According to r²SCAN+rVV10, tetragonal BS [P4_2/m] has a mean electron effective mass of 0.52 electron masses. At the r²SCAN level, rhombohedral AcAlO6SnSr [R3] shows a mean electron effective mass of 0.39 electron masses. According to r²SCAN+rVV10, CrI3 [P63/mcm] has a mean electron effective mass of 2.19 electron masses. According to HSE06 with spin-orbit coupling where it matters, orthorhombic P2Si3 [Imma] (carriers: both) has a mean electron effective mass of 0.32 electron masses. According to r²SCAN, TaSe2Br2 [C2/m] has a mean electron effective mass of 0.58 electron masses. According to r²SCAN, orthorhombic Be2Se3Zn [Imm2] has a mean electron effective mass of 0.39 electron masses. At the r²SCAN+rVV10 level, tetragonal CsMgP [P4/nmm] shows a mean electron effective mass of 0.49 electron masses. According to r²SCAN+rVV10, monoclinic Br4CuIMg2 [P2_1/m] has a mean electron effective mass of 0.35 electron masses. At the r²SCAN level, rhombohedral BaMg4Sb2Si [R-3m] shows a mean electron effective mass of 0.27 electron masses. According to PBEsol, tetragonal O2Te [P-42_1m] has a mean electron effective mass of 1.08 electron masses. At the r²SCAN+D4 level, orthorhombic BrScTe [Pmmn] shows a mean electron effective mass of 1.35 electron masses. According to r²SCAN, SrCaCdO3 [C2/m] has a mean electron effective mass of 0.35 electron masses. According to r²SCAN, cinnabar-type HgO [P3121] has a mean electron effective mass of 1.21 electron masses. At the r²SCAN level, rhombohedral B2O6Sr3 [R-3c] shows a mean electron effective mass of 0.48 electron masses. At the r²SCAN+rVV10 level, trigonal GeI2La2 [P-3m1] shows a mean electron effective mass of 0.41 electron masses. At the r²SCAN level, monoclinic Hg2O4W [C2/c] shows a mean electron effective mass of 0.61 electron masses.